Calculated properties

PBE gives a neutral Al interstitial (Al_i) in gallium aluminum nitride (GaAl5N6) (#8) (24-atom supercell, elemental reference states) an E_f of 7.26 eV.

PBE gives a neutral Pb-on-S antisite defect (PbS) in galena (PbS) (#225) (32-atom supercell, S-rich conditions) (remark: doubtful) an E_f of 3.80 eV.

MACE-MPA-0 (machine-learned potential) gives a neutral Al-on-Ir antisite defect (AlIr) in B2 AlIr (64-atom supercell, Al-rich conditions) an E_f of 0.46 eV.

MACE-MPA-0 (machine-learned potential) gives a neutral Na-on-As antisite defect (NaAs) in sodium iron arsenide (NaFeAs) (#129) (24-atom supercell, elemental reference states) an E_f of 3.42 eV.